Calculated properties

When Co7Mn3 [#123] is calculated with MEAM (force field) (remark: not the ground state), the lowest q = 0 optical phonon frequency ν_opt (minus sign if imaginary) is 57.63 cm⁻¹.
We ran r²SCAN on InAlAu12Pd2 [#65] (remark: doubtful: it includes the strain energy of another functional's geometry) and found that its enthalpy of formation is -0.16 eV atom⁻¹.
When Hf3ZrO8 [Pm] is calculated with PBEsol, the effective mass of electrons is 0.87 m_0.
When the (001) facet of NaCl-type neptunium monoarsenide (8.6 Å thick) is calculated with LDA, the net magnetic moment μ is 1.88 μB/atom.
We ran r²SCAN+SOC on the (110) surface of Nb5V [C2/m] (6.1 Å film) and found that its WF is 3.50 eV.
We ran HSE03 on the (10-10) facet of ZnCdMgS3 [#186] (10.3 Å thick) and found that its EA is 3.91 eV.
When NiCo2Ir12 [#87] is calculated with PET-OMat-S (machine-learned potential), the bulk modulus is 295 GPa.
When the (010) facet of GaIn3P3Sb [#38] (20.9 Å thick) is calculated with mBEEF (remark: doubtful: it includes the strain energy of another functional's geometry), the surface energy γ is 0.72 J m⁻².
We ran PBEsol+DMFT on the (100) facet of Co3FeSc4 [#139] (4.3 Å thick) and found that its maximum PM-phase persistent d-shell moment is 1.548 μB, its maximum equal-time d-shell moment is 2.174 μB and its quasiparticle mass renormalisation is 2.203.
Measurements on SnO2 (phase not stated) find a band gap of 3.6 eV (macroscopic bulk). When pyrite-type tin(IV) oxide is calculated with HSE06, the theoretical widest gap in the density of states around EF is 2.656 eV and the theoretical HOMO-LUMO gap is 2.656 eV.
When a neutral Te vacancy (VTe) in SrTeO4 (strontium tellurate) [#88] (supercell of 24 atoms) is calculated with HSE06, the average displacement of first-nearest-neighbor atoms away from the defect site is -0.501 angstrom and the displacement d_max of the most displaced host atom is 0.756 angstrom.
We ran GW (G0W0 from r²SCAN) on the (110) facet of wolframite-type scandium orthotantalate (7.3 Å thick) and found that its theoretical band-gap energy is 6.32 eV.